At the r²SCAN level, Y3Zn2Ga9 [Immm] shows a first-neighbor distance r(Ga–Ga) of 2.51 Å, a NN Zn–Ga separation of 2.55 Å and a NN Y–Ga separation of 3.04 Å.

At the r2SCAN+rVV10 level, C7H13NO2S2 [P21] shows a NN H–O separation of 1.04 Å, a NN C–H separation of 1.08 Å, a NN C–O separation of 1.22 Å, a NN C–N separation of 1.46 Å and a NN C–S separation of 1.80 Å.

At the r²SCAN level, Mg8ZnAl2 [Immm] shows a NN Mg–Zn separation of 2.67 Å, a NN Mg–Al separation of 2.93 Å and a first-neighbor distance r(Mg–Mg) of 2.99 Å.

According to r²SCAN, LaNbO4 (lanthanum niobate) [I41/amd] has a NN Nb–O separation of 1.85 Å and a NN La–O separation of 2.45 Å.

At the r²SCAN level, CaYZnAl [F-43m] shows a NN Ca–Al separation of 3.15 Å, a NN Ca–Zn separation of 3.15 Å and a NN Y–Zn separation of 3.15 Å.

At the r²SCAN level, SrCu2P2 [I4/mmm] shows a first-neighbor distance r(P–P) of 2.39 Å, a NN Cu–P separation of 2.41 Å and a NN Sr–P separation of 3.15 Å.

At the r²SCAN level, LaNi5Cu7 [Imm2] shows a first-neighbor distance r(Ni–Ni) of 2.37 Å, a NN Ni–Cu separation of 2.40 Å, a first-neighbor distance r(Cu–Cu) of 2.41 Å and a NN La–Cu separation of 2.94 Å.

At the r2SCAN+U level, Rb2CrF6 [Fm-3m] shows a NN Cr–F separation of 1.83 Å and a NN Rb–F separation of 3.02 Å.

According to r²SCAN, ScHf4Zr3N8 [R-3m] has a NN Hf–N separation of 2.24 Å, a NN Sc–N separation of 2.28 Å and a NN Zr–N separation of 2.30 Å.

At the r2SCAN+rVV10 level, Rb5US5 [C2/m] shows a NN U–S separation of 2.58 Å and a NN Rb–S separation of 3.11 Å.

At the r²SCAN level, YNi2Ga3 [P6/mmm] shows a NN Ni–Ga separation of 2.48 Å and a NN Y–Ni separation of 2.99 Å.

According to r2SCAN+rVV10, Sc3BrCl7 [Cm] has a NN Sc–Cl separation of 2.49 Å and a NN Sc–Br separation of 2.71 Å.

According to r2SCAN+rVV10, C11H14BrKN4O2Pt [C2/m] has a NN C–H separation of 1.08 Å, a NN C–N separation of 1.35 Å, a NN C–O separation of 1.39 Å, a NN Pt–C separation of 1.93 Å, a NN H–Br separation of 2.62 Å and a NN K–O separation of 2.73 Å.

According to r2SCAN+rVV10, Al2SeS2 [I41md] has a NN Al–S separation of 2.27 Å and a NN Al–Se separation of 2.34 Å.

According to r²SCAN, Gd3PdAl3Ge2 [P-62m] has a NN Pd–Al separation of 2.68 Å, a NN Al–Ge separation of 2.77 Å and a NN Gd–Pd separation of 2.91 Å.

At the r²SCAN level, MnNi2Ir [I-4m2] shows a NN Mn–Ni separation of 2.57 Å and a NN Ni–Ir separation of 2.57 Å.

At the r²SCAN level, Ca3LaPd8 [R3m] shows a first-neighbor distance r(Pd–Pd) of 2.72 Å, a NN Ca–Pd separation of 3.12 Å and a NN La–Pd separation of 3.19 Å.

At the r²SCAN level, Sc3SiSe [P21/m] shows a NN Sc–Se separation of 2.68 Å and a NN Sc–Si separation of 2.76 Å.

According to r2SCAN+rVV10, MgHfCl6 [P-31c] has a NN Hf–Cl separation of 2.45 Å and a NN Mg–Cl separation of 2.49 Å.

At the r²SCAN level, Cu2NbGe [P4/mmm] shows a first-neighbor distance r(Cu–Cu) of 2.65 Å and a NN Nb–Ge separation of 2.65 Å.

At the r2SCAN+U level, Co2TeO6 [P42/mnm] shows a NN Co–O separation of 1.89 Å and a NN Te–O separation of 1.92 Å.

At the r2SCAN+rVV10 level, Cu2CrSe4 [P-42m] shows a NN Cr–Se separation of 2.26 Å and a NN Cu–Se separation of 2.36 Å.

At the r2SCAN+rVV10 level, Cs2CeMg3Cl12 [R-3m] shows a NN Mg–Cl separation of 2.43 Å, a NN Ce–Cl separation of 2.63 Å and a NN Cs–Cl separation of 3.61 Å.

At the r²SCAN level, La2NH3 [C2/m] shows a NN La–N separation of 2.38 Å and a NN La–H separation of 2.46 Å.

At the r²SCAN level, YPd7Au4 [P-1] shows a NN Pd–Au separation of 2.80 Å and a NN Y–Pd separation of 2.83 Å.

According to r²SCAN, La2Ni2Al [Cmmm] has a first-neighbor distance r(Ni–Ni) of 2.52 Å, a NN Ni–Al separation of 2.72 Å and a NN La–Ni separation of 2.93 Å.

At the r²SCAN level, Ba3In2Ga2Ge4 [P-3m1] shows a NN Ga–Ge separation of 2.59 Å, a NN In–Ge separation of 2.69 Å, a NN Ba–Ge separation of 3.32 Å and a NN Ba–Ga separation of 3.47 Å.

At the r2SCAN+rVV10 level, K3Cd2Cl7 [I4/mmm] shows a NN Cd–Cl separation of 2.54 Å and a NN K–Cl separation of 3.04 Å.

At the r2SCAN+rVV10 level, C4H16ClN8NpO6 [C2/c] shows a NN N–H separation of 1.01 Å, a NN C–O separation of 1.27 Å, a NN Np–O separation of 1.83 Å and a NN H–Cl separation of 2.28 Å.

According to r²SCAN, FeCoIr2 [I-4m2] has a NN Co–Ir separation of 2.62 Å and a NN Fe–Ir separation of 2.62 Å.

According to r2SCAN+U, YFeCrO5 [P21/c] has a NN Cr–O separation of 1.85 Å, a NN Fe–O separation of 1.87 Å and a NN Y–O separation of 2.30 Å.

At the r²SCAN level, Ag2Au6Zn [P42/mnm] shows a NN Au–Zn separation of 2.76 Å and a NN Ag–Au separation of 2.84 Å.